## Mg14InBi (P4/mmm), neutral Mg vacancy (site 1 of 5), 32-atom cell, from the pure elements
HSE06 results
remark: doubtful: it includes the strain energy of another functional's geometry
defect formation energy: 0.65 eV

## MoMnGaC (P6₃mc), silicon-on-carbon substitution, 1 in 8
r2SCAN results
lattice constant a: 3.065 Å
lattice constant c: 12.54 Å
mean distance from the doped site to its 6 nearest neighbours: 2.290 Å
change in volume per atom: 3.852 %

## barium cuprate (P3₁21), neutral helium at an interstitial site, 36-atom cell
HSE06 results
density of states within about 0.4 eV of the Fermi level: 0.320 states/eV per atom

## B2 cobalt monosilicide, niobium-on-cobalt substitution, 12.5% Nb
LDA results
remark: doubtful
net spin moment of the cell: 0.000 μB
largest spin moment on one atom: 0.000 μB

## CoAu₅ (P4/mmm)
EAM (force field) results
elastic constant C44: 49.24 GPa
Poisson's ratio (Hill average): 0.408
longitudinal speed of sound in a polycrystal: 3.463 km/s
transverse speed of sound in a polycrystal: 1.367 km/s
elastic Debye temperature: 183.0 K

## Ca2LaSbO6 (P21/c), (001) surface, 12.3 Å film
r2SCAN results
remark: doubtful: the cells may differ in a second way, such as a distortion that only some of them made, so their differences needn't come from the stated change
electron affinity: 1.22 eV

## RhCo₂Ag (P3m1), nickel-on-cobalt substitution (next to 9 Co and 3 Rh), 1 in 18
PBEsol results
substitution energy: 0.06 eV

## Ga₂TeS, zinc-on-gallium substitution (next to 1 Ga and 3 Te) in a sheet, 1 in 18
MS-PBEl results
remark: doubtful
work function: 4.88 eV

## Ca₃Mg₄Y₂ (101̄1) (P3̄m1), 12.9 Å film
r2SCAN results
density of states within about 0.2 eV of the Fermi level: 1.003 states/eV per atom

## Zr5Cu2Al (I4/mmm)
BEEF-vdW results
remark: doubtful: it includes the strain energy of another functional's geometry
energy of formation: -0.21 eV per atom

## HfZrAsP (P6̄m2)
r2SCAN results
lattice constant a: 3.736 Å
lattice constant c: 12.63 Å

## Ga₂SiS (I4̄2d), antimony-on-silicon substitution, 10% Sb
r2SCAN results
lattice constant a: 5.563 Å
lattice constant c: 11.33 Å
mean distance from the doped site to its 4 nearest neighbours: 2.607 Å
change in volume per atom: 1.867 %

## CuGaSiSe₄ (I4̄), neutral missing silicon atom, 35-atom cell, from the pure elements
r2SCAN+D3(BJ)-ATM results
defect formation energy: 2.79 eV

## In₅Ga₃Se₈ (Pm), sulfur-on-selenium substitution (site 8 of 8), 1 in 16
PET-OMAD-S+D3(BJ) (machine-learned potential) results
substitution energy: -0.36 eV

## Ir₄Co (0001) (R3̄m), 10.8 Å film
PBEsol results
work function: 5.60 eV

## MgLa₃Al₂ (P3̄m1), neutral missing aluminum atom (site 3 of 3), 48-atom cell
MGGAC results
density of states within about 0.4 eV of the Fermi level: 0.668 states/eV per atom